crystal & space group & method & shortest Si–F distance [Å] & shortest Na–F distance [Å] & shortest K–F distance [Å] \\
\hline
potassium sodium hexafluorosilicate & Pnma, no. 62 & DFT (r2SCAN) & 1.68 & 2.30 & 2.64 \\